Calculated properties

compound & symmetry & case & functional & remark & result \\
\hline
Ga6Te4SeS & Cm & nanosheet, 2 monolayers & HSE06+D3(BJ) & - & computed bandgap 2.1 eV \\
CaTi2O4-type magnesium aluminium oxide & - & point defect Ni(Al), 1 of 20 replaced & r2SCAN & doubtful & computed maximum gap around the Fermi energy 3.187 eV \\